{"formula": "wurtzite AlN", "sg": "P63mc", "case": "Sc on Al's site next to Ti on Al's site, charge 0, spin 1/2, about Cs symmetry, nucleus: Al with 4 N at 1.88 to 1.91 Å, 2.98 Å from the atom with the most spin, mean of 2 alike", "xc": "HSE06 hybrid DFT", "remark": "the sign means little, as η is near 1", "aluminum-27 nuclear quadrupole coupling eQV_zz/h [MHz]": 2.65, "EFG asymmetry parameter η": 0.93}